Calculated properties

- ZnWN2 (P63/mmc), at 300 K: r²SCAN 3rd-order/2nd-order force ratio in percent for thermal displacements with classical statistics 11, percentage of the inverse lifetime of heat-carrying phonons due to four-phonon collisions 20, off-diagonal contribution to lattice thermal conductivity in percent 1
- AuInSe2 (I-42m, No. 121): r²SCAN and r²SCAN+rVV10 (remark: signs depend on the cell's orientation) clamped-ion electro-optic coefficient r41 2.12 pm/V, clamped-ion electro-optic coefficient r63 1.88 pm/V
- AuCu3S2 (P1, No. 1), holes in the valence band: HSE06 + spin-orbit coupling thermopower at 600 K for a doping level of 1e+18 cm⁻³ 518 uV/K, thermopower at 600 K for a doping level of 1e+19 cm⁻³ 322 uV/K, thermopower at 600 K for a doping level of 1e+20 cm⁻³ 145 uV/K, thermopower at 600 K for a doping level of 1e+21 cm⁻³ 63 uV/K
- copper(I) tetracyanoborate (P-43m, No. 215), holes in the valence band: HSE06 + spin-orbit coupling (remark: The holes are so heavy that they may hop rather than move in bands, which the calculation assumes) peak thermoelectric power factor per relaxation time at room temperature 11 ×10¹⁰ W/(m K² s), peak thermoelectric power factor per relaxation time at 600 K 11 ×10¹⁰ W/(m K² s), peak thermoelectric power factor per relaxation time at 900 K 10 ×10¹⁰ W/(m K² s)
- Rb2KScF6 (I4/m), electrons: HSE06 + spin-orbit coupling thermopower at room temperature for a doping level of 1e+18 cm⁻³ -412 uV/K, thermopower at room temperature for a doping level of 1e+19 cm⁻³ -225 uV/K, thermopower at room temperature for a doping level of 1e+20 cm⁻³ -61 uV/K
- GeHg2Se4 (I-4, No. 82): HSE06 + spin-orbit coupling intrinsic thermopower at 600 K with a scattering rate proportional to the density of states -959 uV/K, intrinsic thermopower at 900 K with a scattering rate proportional to the density of states -635 uV/K
- HgMg2Te3 (Cc, No. 9): r²SCAN+rVV10 average on-site harmonic force constant for magnesium 80 N/m, average on-site harmonic force constant for mercury 62 N/m, average on-site harmonic force constant for tellurium 97 N/m
- DyRbTe3Zn (Cmcm, No. 63): r²SCAN+rVV10 phonon free energy at 50 K 17 meV/atom, phonon free energy at 100 K 8 meV/atom, phonon free energy at 200 K -23 meV/atom, phonon free energy at 298 K -66 meV/atom, phonon free energy at 600 K -242 meV/atom, phonon free energy at 1000 K -535 meV/atom
- Ge2K2O7Zr (C2/c, No. 15): r²SCAN (remark: without LO-TO splitting) maximum zone-center phonon frequency (no LO-TO splitting) 884 1/cm
- Mg6O8Pd (Fm-3m, No. 225): r²SCAN average on-site harmonic force constant for magnesium 176 N/m, average on-site harmonic force constant for palladium 711 N/m, average on-site harmonic force constant for oxygen 212 N/m
- AgBO4Si (I-4, No. 82), at a temperature of 600 K: r²SCAN lattice thermal conductivity along the a axis within a single 100 nm grain 3.7 W m-1 K-1, grain-interior phonon thermal conductivity parallel to b at 100 nm grain size 3.7 W m-1 K-1, c-axis κ_ph within one 100 nm crystallite 3.1 W m-1 K-1
- AsFeNTh (P4/nmm, No. 129), at a temperature of 600 K: r²SCAN κ_lat (a axis) 9.0 W m-1 K-1, lattice thermal conductivity along the b axis 9.0 W m-1 K-1, κ_L,c 1.9 W m-1 K-1
- angelellite (As2Fe4O11): r²SCAN+U and HSE06 highest polar LO phonon frequency 939 1/cm
- CdMgS2 (Cm, No. 8): r²SCAN C44 25.1 GPa, C55 20.3 GPa, C66 13.9 GPa, C15 3.1 GPa, C25 6.9 GPa, C35 -10.4 GPa
- Rh2Se3 (Pbcn, No. 60), conduction electrons: r²SCAN + spin-orbit coupling (remark: The undoped crystal's own electrons and holes change the coefficient by 10 μV/K or more up to 10²⁰ per cm³ at 300 K, up to 10²¹ at 600 K and up to 10²¹ at 900 K, and the second set's often at heavier doping and lower temperature too. Those values hang on the overlap, and on giving electrons and holes the same relaxation time. r2SCAN can close a real gap. HSE06 gives these bands a gap of 0.20 eV) thermopower at 600 K for a doping level of 1e+18 cm⁻³ -8 uV/K, thermopower at 600 K for a doping level of 1e+19 cm⁻³ -10 uV/K, thermopower at 600 K for a doping level of 1e+20 cm⁻³ -31 uV/K, thermopower at 600 K for a doping level of 1e+21 cm⁻³ -98 uV/K
- Ga2Se2S (Cc): r²SCAN maximum phonon frequency 367 1/cm, highest long-wavelength LO phonon frequency ω_LO 367 1/cm, average phonon frequency ⟨ω⟩ 181 1/cm, Debye temperature from the mean phonon frequency 348 K, largest phonon DOS gap 15 1/cm, zero-point energy correction 33.7 meV/atom